The (11-20) surface of YCuP (P-6m2) (11.7 Å film) was studied in DFT-PBEsol (remark: doubtful), where its near-Fermi-level density of states (DOS, window half-width ≈ 0.2 eV) equals 0.599 states/eV per atom.
Al1 Nb3 Ru4(110) surface (P4/mmm, No. 123) (6.5 Å thick film) was studied in DFT (r2SCAN), where its near-Fermi-level density of states (DOS, window half-width ≈ 0.2 eV) equals 0.635 states/eV per atom.
Ni1 Se1 (R-3m, No. 166) was studied in HSE06+D3(BJ), where its near-Fermi-level density of states (DOS, window half-width ≈ 0.2 eV) equals 0.549 states/eV per atom and its average v_F equals 5.601 10⁵ m/s.
Within r²SCAN+D3(BJ)-ATM, the (001) surface of ScCu2Si (Cmcm) (6.3 Å film) is found to have a near-Fermi-level density of states (DOS, window half-width ≈ 0.2 eV) of 0.552 states/eV per atom.
Co2 Sc3 Si4(010) surface (C2/m, No. 12) (7.8 Å thick film) was studied in hybrid DFT (HSE06), where its near-Fermi-level density of states (DOS, window half-width ≈ 0.2 eV) equals 0.502 states/eV per atom.
Heusler ZrNi₂Ga was studied in DFT-PBEsol, where its near-Fermi-level density of states (DOS, window half-width ≈ 0.2 eV) equals 0.791 states/eV per atom and its average v_F equals 3.226 10⁵ m/s.
Within DFT (r2SCAN), K1 O5 Ru1 Sr2(010) surface (Immm, No. 71) (9.1 Å thick film) (remark: not the ground state) is found to have a near-Fermi-level density of states (DOS, window half-width ≈ 0.2 eV) of 0.199 states/eV per atom, a spin polarization ratio near the Fermi energy of 34.29 % and a max. atomic spin moment m_s of 1.548 Bohr magnetons.
Within DFT (LDA), the (010) surface of La2AlSi (Pmc21) (6.1 Å film) is found to have a near-Fermi-level density of states (DOS, window half-width ≈ 0.2 eV) of 1.143 states/eV per atom.